Simulation summary

A (20$\bar{2}$3) slab of tantalum nickel germanide Ta$_2$Ni$_3$Ge in #194 was studied in r²SCAN, where its surface energy equals 2.61 J/m².

Within r²SCANh, the barium copper gold oxide Ba$_{16}$Cu$_{15}$AuO$_{24}$ in #8 is found to have a volume of 21.2 Å³ per atom.

Within HSEsol, La2SbH3 in P-3m1 is found to have a calculated least direct gap of 1.57 eV, a density of 6.24 g/cm³ and an energy above competing phases of 12 meV/atom.

Within HSE, the barium manganese ruthenium oxide Ba$_2$MnRuO$_6$ in #12 is found to have a volume of 13.3 Å³ per atom.

The H$_\text{i}$ defect in indium aluminum oxide In$_2$Al$_4$O$_9$ in #165 was studied in r²SCAN (remark: may include the filling of a band), where its binding energy of one added H atom equals -2.67 eV.

Within DD-r²SCANH with spin-orbit coupling, TlAgTi4(PO4)6 in R-3 is found to have an excess of the least direct gap over the band gap by DD-r2SCANH of 0.02 eV.

Cd7 P16 Si8 Sn1 in #82 (without spin polarization) was studied in r²SCANh, where its volume equals 21.4 Å³ per atom.

Within r²SCAN, intermetallic LiSc$_8$In$_{23}$ in #123 is found to have a formation energy of -0.42 eV per atom.

Within r²SCAN+rVV10, AgC6F5 in Cmcm is found to have a density of 3.03 g/cm³, an energy above competing phases of 391 meV/atom and a cohesive energy of 5.16 eV/atom.

Within r²SCAN, the lithium niobium sulfide LiNb$_2$S$_4$ in #164 is found to have a bulk modulus of 51 GPa.

Within r²SCAN, CaSb2O4 in C2/m is found to have an electronic permittivity by r2SCAN of 4.36.

α-Zn$_3$V$_2$O$_8$(010) surface was studied in r²SCAN, where its surface energy equals 0.75 J/m².

Within GGA-PBEsol, a (11$\bar{2}$1) slab of thorium ruthenium silicide ThRu$_3$Si$_2$ in #191 is found to have a work function of 4.51 eV.

Within DFT-LDA, intermetallic TiWRe$_2$ in #225 is found to have a bulk modulus of 323 GPa.

Within HSE, Bi2CdO4 in P-1 is found to have a calculated band gap of 3.46 eV.

ordered RhIn$_{0.5}$Ga$_{0.5}$(103) surface in #123 was studied in GGA-PBEsol, where its work function equals 4.59 eV.

the calcium zirconium oxide CaZrO$_3$ in #161 was studied in r²SCAN, where its bulk modulus equals 156 GPa. When CaZrO3 (GdFeO3-type perovskite, Pnma) is measured, the bulk modulus is 154 GPa (isothermal, from high-pressure compression).

intermetallic Ti$_5$VRh$_6$ in #123 was studied in r²SCAN, where its net magnetic moment equals 0.00 μB per atom.

beta-GaO(OH) was studied in HSE, where its calculated band gap equals 5.21 eV. As measured, GaO(OH) (α, orthorhombic, Pnma) has an optical gap of 5.27 eV (direct allowed, sol-gel film on quartz annealed at 300 C, UV-VIS absorption).

Within r²SCAN, the (100) surface of BiCrO3 in Pnma is found to have a surface energy of 1.16 J/m².

A (01$\bar{1}$2) slab of calcium mercury oxide CaHgO$_2$ in #166 was studied in PET-MAD, where its adsorption energy of whole H2O by a learned potential, which relaxed the structures equals -0.71 eV.

Within r²SCAN, the palladium selenide Pd$_{17}$Se$_{15}$ in #221 (without spin polarization) is found to have a density of 8.13 g/cm³, a cohesive energy of 3.74 eV/atom and a states at Fermi level of 0.426 per eV per atom. As measured, Pd17Se15 (palladseite, Pm-3m) has a density of 8.3 g/cm³ (synthetic).

the titanium copper oxide Ti$_3$Cu$_2$O in #213 was studied in r²SCAN, where its formation energy equals -1.03 eV per atom.

Within r²SCAN, a (10$\bar{2}$) slab of zirconium tantalum nitride ZrTa$_3$N$_6$ in #11 is found to have a work function of 3.65 eV.